DFT results

## a-In–Ga–Zn–O with cation ratio In:Ga:Zn = 1:2:1, H atom (neighbours Ga at 1.60 Å (which has 4 O), Ga at 2.05 Å (3 O); nearest O at 2.67 and 2.71 Å) at an O vacancy holding one H (charge -1; as H on metal; the missing O was bonded to 1 In and 2 Ga; nearest metals Ga at 1.7 Å, Ga at 2.1 Å, Ga at 2.5 Å, In at 3.2 Å and In at 3.4 Å)
LAK on r2SCAN geometries results
remark: such values missed their lab check, which had only other elements; a learned potential made the glass; metals trap two of the electrons, and in HSE06 such forms are almost never as stable as charge +1; includes a lasting rearrangement of the glass
nuclear quadrupole coupling constant C_Q of ²H: 0.078 MHz
quadrupolar asymmetry: 0.12